Computed values

- Au2SbSn in Pm, monoclinic: PBEsol avg. NN distance at the Sb site (7 neighbors) 2.982 angstrom